DFT results

* Al2CTe (11-20) in R3m, t_film = 7.3 Å: DFT (LDA) calculated band gap 0.78 eV
* chalcopyrite silver aluminum telluride: DFT-PBE (remark: doubtful) mean high-frequency relative permittivity 8.834
* tungsten ditelluride, point defect I_Te in a sheet, doped with 12.5% iodine, biaxially strained in-plane by +2%: DFT-PBEsol calculated largest energy gap near the Fermi level 0.551 eV, calculated energy of the lowest unoccupied state relative to the highest occupied state 0.000 eV
* SnGeSe2 in Pmc21, sheet, 3 layers: HSE06@PBE calculated band gap 0.97 eV
* Al3B3N3SbP2 in P-62m: PBE+D3(BJ) cell volume per atom 14.5 Å3/atom
* NiAl2 in P-3m1, (11-20) surface, 11.1 Å film: EAM (force field) surface energy 1.42 J/m2
* HfVSi in P4/nmm, point defect Ge_Si, 1 in every 8 substituted: AM05 electronic DOS in a window of about ±0.4 eV centered on the Fermi energy 0.475 states/eV per atom
* ordered GaTe0.5Se0.25S0.25 in Cm: PBE+D3(BJ) formation energy from the elements -0.46 eV atom⁻¹